First-principles data

PBEsol+D3(BJ) run on CsCaSbCl6 in P312, (11-20) face, 10.5 Å film finished: ionization energy = 6.67 eV
r2SCAN+rVV10 run on NaFeGe2O6 in C2/c, (001) face, 7.9 Å film (remark: not the ground state) finished: surface energy = 1.42 J/m2
PET-OMat-S (machine-learned potential) run on Sc3SeS2 in Immm finished: volume = 18.7 Å³/atom
PBEsol run on Hf2Au3 in P4/nmm, (100) face, 3.5 Å film finished: surface energy = 1.84 J/m2
LDA run on LaBiTe in P4/nmm, I substituting for Te, 1 in 8 (remark: doubtful) finished: substitution energy = -0.85 eV
PBEsol run on Ti3B3N in Cmcm finished: lowest optical phonon at the zone centre (negative if imaginary) = 138.5 cm⁻¹
rVV10 run on Ir4Ni in C2/m finished: density of states within about 0.4 eV of the Fermi level = 1.159 states/eV per atom
vdW-DF3-opt2 run on NbCoGe in Pnma, (001) face, 3.5 Å film (remark: doubtful: it includes the strain energy of another functional's geometry) finished: surface energy = 2.49 J/m2
BEEF-vdW run on LaTeSe2O in P4/nmm, (100) surface, 8.2 Å film finished: density of states within about 0.2 eV of the Fermi level = 0.452 states/eV per atom
r²SCAN run on PdGeBi in C2/m, (100) surface, 13.1 Å film finished: density of states within about 0.2 eV of the Fermi level = 0.370 states/eV per atom
r²SCAN run on CoPtNi2Si2 in P4mm finished: volume = 11.9 Å³/atom
BLYP run on NiAgCu2 in P4/mmm, neutral Ni-on-Cu antisite, 32-atom cell finished: density of states within about 0.4 eV of the Fermi level = 0.758 states/eV per atom
PBEsol run on Sr2Ag3Au3Ga8 in Immm finished: energy of formation = -0.33 eV/atom
PBEsol run on RhPt3 in P4/mmm, platinum-site copper (site 1 of 2), under +2.4% of biaxial strain in the (001) plane, 1 in 24 finished: substitution energy = -0.09 eV
HSE06 run on CuAsO2, neutral O vacancy in a sheet, 32-atom cell (remark: doubtful) finished: ionization energy = 5.08 eV
TM run on Cd3Zn4Se7 in R3, neutral cadmium vacancy, 42-atom cell, from the pure elements (remark: doubtful: it includes the strain energy of another functional's geometry) finished: defect formation energy = 3.00 eV
vdW-DF-cx run on Ti5Al2C2N in R-3m, titanium-site hafnium (next to 3 C), 1 in 20 finished: density of states within about 0.4 eV of the Fermi level = 0.389 states/eV per atom
PBEsol run on CaHf2Ni9 in C2/m finished: density of states within about 0.4 eV of the Fermi level = 1.068 states/eV per atom, spin polarisation near the Fermi level = -5.35 %, largest spin moment on one atom = 0.082 μB
HSE06 run on RhZnSn in F-43m, zinc-site aluminum, 1 in 8 finished: substitution energy = -0.77 eV
SG4 run on CsGeTaS5 in P-1, (010) face, 13.2 Å film finished: ionization energy = 4.91 eV
r2SCAN+D3(BJ) run on Sr3SiO5 in P4/ncc, strontium-site calcium (6-fold site), 1 in 12 finished: substitution energy = -0.19 eV
r2SCAN+D3(BJ) run on YFBr2 in P63/mmc, two-dimensional crystal, 3 layers finished: cleavage energy = 0.21 J/m2
PBEsol+DMFT run on Ca2IrRh3 in R-3m finished: largest lasting moment of a d shell in the paramagnet = 0.120 μB, largest instantaneous moment of a d shell = 1.176 μB, mass enhancement of the quasiparticles = 1.151
PBEsol run on CoNi3B2 in Fmm2 finished: energy of formation = -0.33 eV/atom